Simulation summary

formula, space group, system, method, remark, result
silicon (Si), "Fd-3m, #227", "Si-site Ta impurity at the 30-degree Shockley partial dislocation, Burgers vector 1/6⟨112⟩, line along ⟨110⟩, glide plane (111), core structure: glide set, with its core atoms paired along the line, one defect per 15.4 Å of line", r²SCAN, this method missed its lab check, "defect–dislocation binding energy at E_F = E_V + 0.14 eV, positive for attraction 1.45 eV; defect–dislocation binding energy at E_F = E_V + 0.73 eV, positive for attraction 1.01 eV"
silicon carbide (SiC), "F-43m, #216", "He interstitial at the Si-core 90° Shockley partial dislocation, Burgers vector 1/6⟨112⟩, line along ⟨110⟩, glide plane (111), core structure: glide set, with the double-period reconstruction, one defect per 12.3 Å of line", r²SCAN, this method missed its lab check in Si, "defect–dislocation binding energy at E_F = E_V + 0.52 eV, positive for attraction 1.15 eV; defect–dislocation binding energy at E_F = E_V + 1.72 eV, positive for attraction 1.15 eV"
GaAs, F-43m, "Ga on As's site at the Ga core of the Lomer edge dislocation, Burgers vector 1/2⟨110⟩, line along ⟨110⟩, glide plane (001), core structure: 5/7 ring, one defect per 16.0 Å of line", r²SCAN, "this method missed its lab check in Si; may be much too strong, as the cell's other dislocations add to the shear; the crystal between the cell's cores is strongly sheared", binding energy to the dislocation in charge state +1 (positive = attractive) 1.08 eV; binding energy to the dislocation in charge state 0 (positive = attractive) 0.95 eV; binding energy to the dislocation in charge state -1 (positive = attractive) 0.77 eV
gallium nitride (GaN), "P6_3mc, #186", "N-site H at an a-type TED, Burgers vector 1/3⟨11-20⟩, line along [0001], glide plane (1-100), core structure: 8 ring, one defect per 10.4 Å of line", HSE06 on r2SCAN geometries, "the same calculation in r2SCAN missed its lab check in Si; the clean core has a lower form, which was corrected for; the core shifts or is rebuilt, so it depends on the defects' spacing", "defect–dislocation binding energy at E_F = E_V + 0.65 eV, positive for attraction 2.68 eV; defect–dislocation binding energy at E_F = E_V + 2.84 eV, positive for attraction 5.11 eV"
indium phosphide (InP), "F-43m, #216", "substitutional Cu on the In site at a perfect screw dislocation, Burgers vector 1/2⟨110⟩, line along ⟨110⟩, core structure: glide set, reconstructed with a double period, one defect per 16.7 Å of line", r²SCAN, this method missed its lab check in Si, "defect–dislocation binding energy at E_F = E_V + 0.25 eV, positive for attraction 1.57 eV; defect–dislocation binding energy at E_F = E_V + 0.93 eV, positive for attraction 0.47 eV"